Simulation summary

Calculations on interstitial O near the interface of amorphous Al2O3 on amorphous SiO2 (0.1 Å into the amorphous SiO2 from interface 2, bonded to 1 Al + 1 O at charge +1, bonded to 3 Al at charge -2) with TASK (remark: one site in one model; not converged with the cell's size; the same calculation in HSE06 missed its lab check) yield a (+1/0) charge transition level above the VBM of amorphous Al2O3 of 0.85 eV.